{"compound": "MgO(100) with each replaced O exchanged for 2 F, 5.7 per nm², starting from the bare surface", "system": "recoil ejection of Mg from the surface, Mg kicked along the outward surface normal with 13.92 eV, bonded by 3 Mg-O and 2 Mg-F bonds, 2.27 Å beneath the topmost atom, 1.41 nm² supercell, T = 0 K, single trajectory", "method": "r2SCAN molecular dynamics", "restoring force on Mg at 51.69 fs [eV/Å]": 1.53, "restoring force on Mg at 65.86 fs [eV/Å]": 0.92, "restoring force on Mg at 82.29 fs [eV/Å]": 0.36, "restoring force on Mg at 100 fs [eV/Å]": 0.22, "restoring force on Mg at 118 fs [eV/Å]": 0.21}